First-principles data

- α-cristobalite SiO2(101) surface with 4.9 single silanol groups per nm², surface O atom (bonded to H and Si, and to Al of the adsorbate; 0.1 Å above the adsorbate-free surface's top heavy atom) beside intact adsorbed Al(NEt2)3, coverage 0.61 per nm²: r²SCAN+rVV10 (remark: at best metastable, as a reacted form is lower) bond length O-H 0.98 Å, bond length O-Si 1.68 Å, bond length O-Al (to the adsorbate) 1.97 Å